Computed values

zinc-blende GaAs in F-43m, As on Ga's site next to interstitial H, charge 0, spin 1/2, about C3v symmetry, nucleus: Ga with 4 As at 2.45 to 2.46 Å, 6.05 Å from the atom with the most spin, mean of 6 alike / HSE06 hybrid DFT (remark: this charge is never the stable one; the isotropic part lacks core polarization) / principal ⁶⁹Ga hyperfine value (smallest in size) 33.9 MHz / principal ⁶⁹Ga hyperfine value (middle in size) 34.1 MHz / principal ⁶⁹Ga hyperfine value (largest in size) 37.9 MHz
wurtzite GaN in P63mc, Sc on Ga's site next to interstitial F, charge 0, spin 1/2, about Cs symmetry, nucleus: Ga with 4 N at 1.89 to 1.96 Å, 1.89 Å from the atom with the most spin / HSE06 hybrid DFT (remark: this charge is never the stable one; the isotropic part lacks core polarization) / principal ⁶⁹Ga hyperfine value (smallest in size) -97.5 MHz / principal ⁶⁹Ga hyperfine value (middle in size) -105 MHz / principal ⁶⁹Ga hyperfine value (largest in size) -107 MHz
beta-Ga2O3 in C2/m, Be on Ga's site next to Li on Ga's site, charge -2, spin 1/2, on the Ga site with 4 O at a mean 1.84 Å and the Ga site with 6 O at a mean 2.00 Å, about C1 symmetry, nucleus: Ga with 4 O at 1.82 to 1.86 Å, 3.57 Å from the atom with the most spin / HSE06 hybrid DFT (remark: the isotropic part lacks core polarization) / principal ⁶⁹Ga hyperfine value (smallest in size) -6.95 MHz / principal ⁶⁹Ga hyperfine value (middle in size) -7.99 MHz / principal ⁶⁹Ga hyperfine value (largest in size) -8.19 MHz